Calculated properties

[rev-vdW-DF2] atomic Cl adsorbate on the Si-terminated NbSi2 (10-12) facet, 1.0 Cl/nm², most stable site (remark: a host atom moved far off its site): lowest of the three vibrational frequencies of Cl (host atoms fixed) = 122 cm^-1, second lowest of the three Cl normal-mode frequencies in a rigid host = 179 cm^-1, wavenumber ν̃ of the highest of three localised chlorine vibrations in a static lattice = 222 cm^-1
[rev-vdW-DF2] subsurface Cl interstitial in Ti5Si3(0001) (Si/Ti termination), 2.1 Cl atoms/nm², lowest-energy site 2.15–4.3 Å below the surface: lowest of the three vibrational frequencies of Cl (host atoms fixed) = 303 cm^-1, second lowest of the three Cl normal-mode frequencies in a rigid host = 311 cm^-1, wavenumber ν̃ of the highest of three localised chlorine vibrations in a static lattice = 312 cm^-1
[r²SCAN] added chlorine atom in amorphous Ru72B28, one cell, most favorable site, Ru–2.30/2.30/2.32/2.33/2.49/2.85 Å (remark: a most stable site has a host atom moved to another place, and a lower one may have been missed; a learned potential made the glass): lowest of the three Cl vibrational frequencies with host atoms fixed = 295 cm^-1, middle of the three Cl normal-mode frequencies in a rigid host = 308 cm^-1, wavenumber of the highest of three localised chlorine modes in a rigid host = 344 cm^-1
[r²SCAN] an extra Cl atom in amorphous TiSi, in one cell, at the highest saddle of the easiest endless path, with nearby atoms Ti 2.22, Ti 2.43, Si 2.53, Ti 2.75 Å away (remark: a learned potential made the glass; no mode is imaginary here, as the unstable one also moves the host): lowest of the three Cl vibrational frequencies with host atoms fixed = 86 cm^-1, middle of the three Cl normal-mode frequencies in a rigid host = 259 cm^-1, wavenumber of the highest of three localised chlorine modes in a rigid host = 354 cm^-1